Simulation summary

We ran PBE+D3(BJ) on Hg2Ga2Se3Te (space group P3m1) (on the lattice of In2Ga2Se3Te) and found that its calculated band gap is 0.00 eV.
We ran PBE0@PBE on In3Ga2AlN6 (space group P3m1) (+3% shear strain between [11-20] and [1-100]) and found that its calculated band gap is 2.06 eV.
When Cd2HgS2Se (space group Imm2) is calculated with HSE06@PBE, the calculated band gap is 1.13 eV.
We ran r2SCAN on Pb2F2ClBr (space group P4mm) (uniaxial ε_[100] = +3%, ε_⊥ = 0) and found that its calculated band gap is 3.41 eV.
When Ba2H3NS6 (space group P-62m) is calculated with HSE06@PBE, the calculated band gap is 1.53 eV.
We ran r2SCAN on Y2Sc2GaN5 (space group R3m) and found that its calculated band gap is 0.76 eV.
We ran HSE06@PBE on C3Si (space group P3m1) (+1.2% shear, axes [0001] and [1-100]) and found that its calculated band gap is 2.09 eV.
When MoAg (space group Cmmm) ((001)-plane biaxial strain: -1.6%) is calculated with PBEsol, the calculated band gap is 0.00 eV.